DFT results

TiSbTe (Immm)
functional: DFT (r2SCAN)
ΔHf: -0.58 eV per atom

Ti4Ta2C3S3 (C2/c)
functional: DFT (r2SCAN)
ΔHf: -1.27 eV per atom

Na3AuO2 (Ibam)
functional: DFT (r2SCAN)
ΔHf: -1.20 eV per atom

Ba3Ag4Bi4 (Immm)
functional: r2SCAN+rVV10
ΔHf: -0.64 eV per atom

Cm2(CN2)3 (C2/m)
functional: DFT (r2SCAN)
ΔHf: -0.82 eV per atom

CaCeN2 (I4_1/amd)
functional: DFT (r2SCAN)
ΔHf: -1.52 eV per atom

TlRhPaS3 (Cmcm)
functional: DFT (r2SCAN)
ΔHf: -1.22 eV per atom

TeSe2 (R-3m)
functional: r2SCAN+rVV10
ΔHf: 0.04 eV per atom

RuC4O4I2 (C2/c)
functional: r2SCAN+rVV10
ΔHf: -0.66 eV per atom

K2Fe2O(BO3)2 (P321)
functional: r2SCAN+U
ΔHf: -2.20 eV per atom

Pb6MoO6(BO3)2 (Cmcm)
functional: r2SCAN+rVV10
ΔHf: -1.84 eV per atom

ordered Rb0.5Na0.5SnAs (P3m1)
functional: r2SCAN+rVV10
ΔHf: -0.45 eV per atom